* CaCu5 (space group P6/mmm, hexagonal), biaxial ε_∥ = +0.5%, (0001) plane: DFT-LDA mean density of states in a window of roughly ±0.2 eV centred on E_F 0.417 states/eV per atom
* IrNi2Si6 (space group Immm): PBEsol+SOC mean density of states in a window of roughly ±0.2 eV centred on E_F 0.161 states/eV per atom
* Hf3MoC4 (space group R-3m, rhombohedral), biaxial ε_∥ = +2.25%, (0001) plane: GGA-PBEsol mean density of states in a window of roughly ±0.2 eV centred on E_F 0.215 states/eV per atom, E(ε) − E(0) 19.68 meV per atom, mean in-plane stress (negative in compression) 11.74 GPa
* WMoN2 (space group P-3m1, trigonal): GGA-PBE mean density of states in a window of roughly ±0.2 eV centred on E_F 0.433 states/eV per atom, average Fermi velocity 7.423 10⁵ m/s
* TaCrMo2P4 (space group Pmm2, orthorhombic): r²SCAN mean density of states in a window of roughly ±0.2 eV centred on E_F 0.436 states/eV per atom
* Sr2Ga3Al5 (space group P2, monoclinic), at 4 GPa: r²SCAN mean density of states in a window of roughly ±0.2 eV centred on E_F 0.210 states/eV per atom
* ZrMo3N4 (space group P2/m, monoclinic): GGA-PBE mean density of states in a window of roughly ±0.2 eV centred on E_F 0.457 states/eV per atom
* Mn2AsP2 (space group P63/mmc, hexagonal): rev-vdW-DF2 mean density of states in a window of roughly ±0.2 eV centred on E_F 0.735 states/eV per atom
* VSnS2Se2, atomically thin sheet, in-plane uniaxial ε = -1.5%, ⊥ shortest lattice translation: AM05 mean density of states in a window of roughly ±0.2 eV centred on E_F 0.509 states/eV per atom, spin polarization P close to the Fermi level 56.06 %, maximum atom-resolved spin moment 0.926 μB
* Pd3Li (space group Pm-3m, cubic): revPBE mean density of states in a window of roughly ±0.2 eV centred on E_F 1.049 states/eV per atom, average Fermi velocity 3.010 10⁵ m/s
* Hf2ZrTi2N5 (space group Cm, monoclinic), under biaxial strain of +2.4% in the (010) plane, other dimensions fixed: rev-vdW-DF2 mean density of states in a window of roughly ±0.2 eV centred on E_F 0.416 states/eV per atom
* rock-salt erbium monosulfide: r²SCAN (remark: not the ground state) mean density of states in a window of roughly ±0.2 eV centred on E_F 3.550 states/eV per atom, average Fermi velocity 0.698 10⁵ m/s, spin polarization P close to the Fermi level -93.11 %, maximum atom-resolved spin moment 2.439 μB